{"formula": "a-SiO2 (4.1 OH/nm²)", "case": "reaction Ru(acac)2(CO)2 → Ru(acac)2(CO)* + CO (Ru(acac)2(CO)2 = bis(acetylacetonato)dicarbonylruthenium), surface cell area 1.45 nm², p = 10 Pa", "xc": "transition-state theory on rev-vdW-DF2//r2SCAN+rVV10", "remark": "this method missed its lab check on sticking probabilities; one patch of a glass that a learned potential made; the slab has a lower form; with estimated vibrations", "log10 of the rate constant of the reaction from the adsorbed state in s⁻¹ (250 °C)": -7.4}
{"formula": "(0001)-oriented β-Si3N4 surface exposing 6.0 Si-H sites/nm² and 6.0 NH sites/nm²", "case": "reaction N-H* + HfCl4 → N-HfCl3* + HCl, surface cell area 1.50 nm², p = 10 Pa", "xc": "transition-state theory on ωB97M-V//r2SCAN+rVV10", "remark": "r2SCAN+rVV10 missed its lab check on sticking probabilities; a lower path may exist; with estimated vibrations", "log10 of the rate constant of the reaction from the adsorbed state in s⁻¹ (250 °C)": -10.7}